Calculated properties

PBEsol on rescaled r2SCAN geometries gives an added oxygen atom in amorphous Ti42C17N41 (over-cell mean, most stable site occupation 0.5 in equilibrium with triplet O2 treated as an ideal gas) (remark: not checked against measurements; a most stable site has a host atom moved to another place, and a lower one may have been missed; a cell of the glass isn't fully settled; a learned potential made the glass) a decadic logarithm of the 25 °C gas pressure in bars of -121.9, a decadic logarithm of the 100 °C gas pressure in bars of -95.5 and a decadic logarithm of the 400 °C gas pressure in bars of -48.9.
r2SCAN+rVV10 on rev-vdW-DF2 geometries gives an ordered monolayer of the phosphonic acid C6H6F9O3P (R-PO(OH)2 → RPO3H* + ½ H2, R = 1H,1H,2H,2H-perfluorohexyl) on bare Ir(111) (2.24 molecules per nm², 1 per cell) (remark: not checked against measurements; a thicker slab probably binds a little more strongly) a SAM formation energy per molecule vs the unfunctionalized surface and gas-phase precursor (negative if exothermic) of -1.73 eV.
RPBE predicts that La segregated to the coincidence interface between Mo(001) and TiN(001) (A = 0.79 nm² per solute, coincidence lattice of 8:9 surface meshes, azimuthal rotation 45°, TiN strained by -0.7% and -0.7%) (remark: the same calculation in r2SCAN missed its lab check; an idealized interface, with no sites tried inside the TiN) has a Rice-Wang strengthening energy per solute atom (positive = strengthening, negative = embrittling), solute remaining on the TiN surface of 1.44 eV.
HSE06 on r2SCAN geometries gives a Zn atom (bonded to 5 O; to 4 O without the defect; 3.01 Å from the defect) at interstitial H (charge -1; as a hydroxyl; nearest metals Zn at 2.4 Å, Ga at 2.4 Å, Zn at 2.5 Å, Zn at 2.6 Å and Ga at 2.6 Å) in amorphous indium gallium zinc oxide with an atomic ratio of In:Ga:Zn = 1:3:6 (remark: such values missed their lab check; a learned potential made the glass; metals trap two of the electrons, and in HSE06 such forms are almost never as stable as charge +1; includes a lasting rearrangement of the glass) a ⁶⁷Zn quadrupole coupling constant (C_Q) of -8.1 MHz.
r²SCAN gives K migration by the vacancy mechanism in ZrSi2 (space group Cmcm) (on Si's site, paired with a vacancy of Si, axes c < a < b, rich limits set by the pure elements or spontaneous vacancies, ignoring other compounds) (remark: this method missed its lab check; diffusion in real samples may be far faster) a Q with thermal equilibrium vacancies (Zr-rich limit) of 0.87 eV and a Q with thermal equilibrium vacancies (Si-rich limit) of 1.67 eV.
r2SCAN molecular dynamics gives the recoil ejection of MoO from the surface of monolayer of MoS2, then modified (S replaced by 2 O: 8.6 per nm²) (outward-normal kick to the whole MoO group incl. shared ligands, 3 Mo-S, 3 Mo-O and 1 O-Mo bonds to the surface, Mo 3.35 Å below the highest atom, 1.40 nm² cell, 0 K, one trajectory, 11.96 eV recoil) a potential energy gained by the system at time 13.24 fs of 2.04 eV, a potential energy gained by the system at time 24.29 fs of 3.24 eV, a potential energy gained by the system at time 39.13 fs of 4.19 eV, a potential energy gained by the system at time 55.26 fs of 5.19 eV, a potential energy gained by the system at time 71.91 fs of 6.27 eV and a potential energy gained by the system at time 95.89 fs of 7.87 eV.
LAK + defect scattering theory predicts that an interstitial O atom paired with a vacant Al site in Al3Lu (space group Pm-3m) (in a hole beside the vacant site) (remark: not checked against measurements; another form may be the real one) has a Δρ_0/c in the dilute limit of 18.4 μΩ cm per at.%.
HSE06 on r2SCAN+rVV10 geometries gives a bilayer of GaSe-type GaInS2 (S-In-Ga-S from the bottom) on PtSe2 in AbC AccA stacking (sites lettered from the bottom, anions in capitals, strained to a common lattice) (remark: not checked against measurements) a VB edge position at Γ relative to E_vac on the upper side of -5.621 eV, a VBM weight on layer 1 from the bottom of 100 %, a VBM weight on layer 2 from the bottom of 0.00 %, a Γ-valley conduction band edge E_c relative to the vacuum level on the upper side of -3.686 eV, a fraction of the CBM probability density in layer 1 from the bottom of 3 % and a fraction of the CBM probability density in layer 2 from the bottom of 97 %.
PBEsol (partly with r2SCAN force constants) + T-matrix gives Ge on Mg's site in MgO (space group Fm-3m) (neutral) (remark: not checked against measurements) a minimum resonant phonon-scattering frequency, sharp or broad, from the phase shifts δ(ω) of 4.7 THz.
r²SCAN gives a Ga atom (with a share of the trapped electrons; neighbours O at 1.83, 1.89 and 1.90 Å; nearest metal Zn at 2.58 Å; 1.59 Å from the defect) at an O vacancy (charge 0; the missing O was bonded to 1 Ga and 2 Zn; nearest metals Zn at 1.3 Å, Ga at 1.6 Å, Zn at 1.7 Å, Zn at 3.4 Å and Ga at 3.5 Å) in amorphous Ga-Zn oxide (Ga:Zn = 1:2) (remark: such values missed their lab check; a learned potential made the glass) a quadrupole interaction constant C_Q of the ⁷¹Ga nucleus of 10.6 MHz and an electric-field-gradient (EFG) asymmetry η of 0.56.
r2SCAN-D4/SMD//B3LYP-D4 gives the aqueous cleavage of the Sn-O bond of SnF3-OSn(OH)3 (a cluster model of SnO2) by HF2⁻ (3 further explicit waters, etchant at 1 mol/L, a path on which the metal first binds the new group) (remark: this method missed its lab check; includes the metal's uptake of water; the metal may hold too few waters; forms with a further bridge, which can be much lower, were left out) a relative free energy of the product complex (PC) at 25 °C, with the sum of the isolated reactants set to zero of -218.4 kJ mol⁻¹.
G0W0@ωB97X-D3(BJ)//ωB97X-D3(BJ) predicts that gaseous IrCl4 (name: iridium tetrachloride) (remark: not checked against measurements) has an IE of occupied level 1, numbered from the top with degenerate levels merged of 10.9 eV, an IE of occupied level 2, numbered from the top with degenerate levels merged of 11.0 eV, an IE of occupied level 3, numbered from the top with degenerate levels merged of 11.1 eV, an IE of occupied level 4, numbered from the top with degenerate levels merged of 11.3 eV, an IE of occupied level 5, numbered from the top with degenerate levels merged of 11.6 eV and an IE of occupied level 6, numbered from the top with degenerate levels merged of 12.0 eV.
rev-vdW-DF2 predicts that Si2H6 adsorbed on silicon-terminated NbSi2(10-12) after deposition of 13.7 at./nm² of silicon (1.53 nm² of surface per periodic cell) (remark: the layer has a lower arrangement that the search missed) has a net adsorbate charge (Bader partitioning of the electron density) of -0.04 e, a ΔΦ (after minus before adsorption) of -0.05 eV and a highest unscaled harmonic adsorbate frequency ω_max of 2155 cm^-1.
harmonic transition-state theory on r2SCAN+rVV10//rev-vdW-DF2 gives Al(C2H5)3* → Al(C2H5)2* + C2H5* on Cl-precovered (5.9 nm⁻²) Al/Rh-terminated RhAl(110) (1.01 nm² of surface per periodic cell) (remark: the same calculation in rev-vdW-DF2 missed its lab check on clean surfaces' barriers; the saddle has no imaginary mode on a rigid slab; the layer rearranges into a higher form than its reference, and a lower one may exist; any barrier to entering the layer is left out; may be too fast, as any rise to the separated fragments isn't counted) a log10 γ (reaction probability per gas-phase collision with the surface, no blocking by the layer, 300 °C) of -1.1.
HSE06+D3(BJ) gives a Se vacancy with added Cl near the interface of amorphous HfO2 on monolayer WSe2 (1.6 Å into the monolayer WSe2 from interface 1) (remark: one site in one model; a metastable level; this method missed its lab check) an E(+1/0) − E_v, 1L-WSe2 of 1.24 eV.
LAK with a full core hole on r2SCAN geometries gives the O atom (of those within 4 Å) whose 1s level changes most at an O vacancy (charge 0) in indium zinc oxide (amorphous, 1 In per 1 Zn) (remark: such values missed their lab check; a learned potential made the glass; some sites may ionize in a larger cell; some sites aren't minima in HSE06; some sites include a lasting rearrangement of the glass) a 1σ spread in the O K-edge centroid shift across 25 sites of 0.16 eV, a change in centroid energy of an atom's O K-edge absorption on introducing the defect, averaged over the 10 sites with a first coordination shell of 2 In and 2 Zn of -0.10 eV, a change in centroid energy of an atom's O K-edge absorption on introducing the defect, averaged over the 3 sites with a first coordination shell of 3 In and 1 Zn of 0.06 eV and a change in centroid energy of an atom's O K-edge absorption on introducing the defect, averaged over the 7 sites with a first coordination shell of 1 In and 3 Zn of -0.08 eV.
r²SCAN predicts that niobium trialuminide (space group I4/mmm) (D0₂₂ structure, uniaxial compression along [001], other stresses relaxed) has a compressive load per unit instantaneous area at 0.8% axial shortening of 2.26 GPa, a compressive load per unit instantaneous area at 2% axial shortening of 5.75 GPa, a compressive load per unit instantaneous area at 4% axial shortening of 11.8 GPa, a compressive load per unit instantaneous area at 6% axial shortening of 18.1 GPa, a compressive load per unit instantaneous area at 8% axial shortening of 24.2 GPa and a compressive load per unit instantaneous area at 10% axial shortening of 29.9 GPa.
ωB97M(2) with measured sublimation enthalpies and rev-vdW-DF2's formation energy of the solid predicts that the reaction Ti(N(CH3)2)2Cl2(g) + 2 Al(CH3)3(g) + 3/2 H2(g) → TiAl(s) + Al(CH3)Cl2(g) + 2 CH3NCH2(g) + 5 CH4(g) (remark: the same calculation in ωB97M-V missed its lab check) has a reaction enthalpy at 298 K of -0.48 eV.
rev-vdW-DF2 gives bromine loss from adsorbed SiHBr2 (SiHBr2* → SiHBr* + Br*) on the Mo/Si-terminated (110) slab of tetragonal MoSi2 (remark: the saddle has no imaginary mode on a rigid slab; the saddle is mainly another motion than the bond's breaking) a stretched Br-Si bond length in the TS geometry (bond breaking) of 3.86 Å, a transition-state net Bader charge of the adsorbate of -0.73 e and a zero-point energy correction to the forward activation energy of -0.02 eV.
GGA-PBEsol gives a CuInP2S6-type monolayer of CuBiP2S6 at the transition state of uniform reversal with its dipole like the polar form's (polar form with dipole up, applied vertical field D/ε0, positive upward, atoms fixed) (remark: not checked against measurements) an energy relative to its polar form at 2 V/nm of 169.90 meV per 10-atom cell.
GGA-PBEsol predicts that the band of the Ge-H stretch of GeH bonded to Ge and two Si (one mode per cell) at the reacting site before the step O-H* + Hf(NMe2)4 → O-Hf(NMe2)3* + HNMe2 on Si0.5Ge0.5(100) with every dimer's Si capped by OH and its Ge by H, the OH groups on alternate sides of the row (cell covering 1.2 square nanometres) (remark: one random arrangement of the alloy) has a harmonic vibrational wavenumber ν̃ of 1978 cm^-1.
PBE0-D3(BJ)/SMD//B3LYP-D4 gives H3O⁺-mediated Si–O bond hydrolysis in Si(CH3)(OH)2–OSiH3 (low-k SiCOH cluster model) in aqueous solution (6 additional explicit H₂O, etchant at 1 mol L⁻¹, associative reaction path) (remark: this method missed its lab check; probably too high, as the hydronium must stay beside the bond) an overall free-energy barrier ΔG‡ (25 °C, largest climb from the reactants or any earlier minimum) of 79.1 kJ mol⁻¹ and a common logarithm of the transition-state theory (TST) rate per bond per second in 1 molar etchant at 25 °C of -1.1.
B3LYP-D4/C-PCM gives the fourth transition state in the aqueous cleavage of the Si-N bond of Si(OH)F2-NHSiH3 (a cluster model of silicon nitride) by HO2⁻ (keeping its O-O bond) (3 further explicit waters, etchant at 1 mol/L, associative path; at this point: Si-N breaks) a Si–N distance to the leaving group of 2.325 Å and a magnitude of the imaginary vibrational frequency of 184 cm^-1.
DD-PBE0 on r2SCAN+rVV10 geometries gives erbium-doped TiO2 anatase with interstitial hydrogen (1 Er in place of Ti and 1 H_int in 16 formula units) (lowest-energy configuration found, zero stress, space group Pm) (remark: not checked against measurements; 4f levels left out) a calculated E_g of 3.62 eV.